Computed values

Formula, System, Functional, Remark, Result
glassy La2Si2O7, "reaction La-O + H2O → La-OH + H-O of one molecule with one La-O bond, at one 2.64 Å bond picked as typical, with the attacked La bonded to 8 O, and the leaving O to 1 Si and 3 La at angles of 94°, 98° and 113° to the bond, with the molecule beside it, before it reacts", r2SCAN+rVV10, a learned potential made the glass; other bonds change too, Bader charge of the attacked La 2.23 e; Bader charge of the leaving O -1.55 e; Bader charge of the molecule's O -1.35 e; Bader charge of the transferred H 0.64 e
glassy LaAlO3, "reaction La-O + NH3 → La-NH2 + H-O of one molecule with one La-O bond, at one 2.45 Å bond picked as typical, with the attacked La bonded to 6 O, and the leaving O to 1 Al and 3 La at angles of 99°, 112° and 121° to the bond, with the molecule beside it, before it reacts", r2SCAN+rVV10, a learned potential made the glass; other bonds change too, Bader charge of the attacked La 2.15 e; Bader charge of the leaving O -1.52 e; Bader charge of the molecule's N -1.43 e; Bader charge of the transferred H 0.38 e